According to r2SCAN meta-GGA, Ti2CH (R-3m) has a net magnetic moment μ of 0.0 Bohr magnetons per atom.
At the r2SCAN meta-GGA level, Re$_{2}$Pt$_{4}$N (P6$_{3}$/mmc) shows a net magnetic moment μ of 0.0 Bohr magnetons per atom.
According to r2SCAN meta-GGA, Ga$_{5}$Sb$_{3}$O$_{12}$ (Ia$\bar{3}$d) has an average volume per atom of 12 A^3/atom.
At the r2SCAN meta-GGA level, Pb$_{2}$Al$_{6}$SnSi$_{6}$O$_{24}$ (P3) shows a crystal density of 3.52 g/cc, an energy relative to competing phases of 60 meV per atom and a cohesive energy of 6.08 eV atom⁻¹.
At the DFT (PBEsol) level, Sc$_{2}$Ti$_{11}$Mo$_{8}$Pt$_{3}$B$_{24}$ (Pmmm) shows a theoretical bandgap of 0.0 eV.
At the r2SCAN meta-GGA level, NaGaH$_{3}$ (P2$_{1}$/c) shows a shear modulus G of 12 GPa and an elastic modulus (E) of 29 GPa.
At the r2SCAN meta-GGA level, Ca$_{6}$As$_{2}$Se$_{3}$ (C2/m) shows a crystal density of 3.21 g/cc, an energy relative to competing phases of 89 meV per atom and a cohesive energy of 4.16 eV atom⁻¹.
According to r2SCANh, Li$_{7}$Co(O$_{2}$)$_{8}$ (C2/m) has an average volume per atom of 9 A^3/atom.
At the r2SCAN+D4 level, GeSb$_{4}$Te$_{4}$ (P$\bar{3}$m1) shows a Wulff shape elongation of 1, a flatness of the Wulff polyhedron of 2.54, a percentage area of the main crystallographic form in the equilibrium habit of 50 %, a Wulff-shape surface energy Σγ_hkl A$_{hkl}$/ΣA_hkl of 0.29 J/m^2, a 5 nm particle formation energy of 0.018 eV atom⁻¹ and a sphericity Ψ of the equilibrium particle shape of 0.79.
According to r2SCAN+rVV10, Sr$_{5}$Pt$_{2}$Ag$_{2}$Sb$_{4}$Cl$_{2}$ (R$\bar{3}$m) has a crystal density of 6.46 g/cc, an energy relative to competing phases of 36 meV per atom, a cohesive energy of 4.13 eV atom⁻¹ and a density of states at the Fermi energy of 0.40 per eV per atom.
At the r2SCAN meta-GGA level, a (102)-oriented surface of Ru$_{2}$NbGe (I4/mmm) shows an E$_{surf}$ of 1.9 J/m^2.
According to r2SCAN+rVV10, Te$_{7}$O$_{6}$F$_{30}$ (P$\bar{1}$) has a shear modulus G of 13 GPa and an elastic modulus (E) of 32 GPa.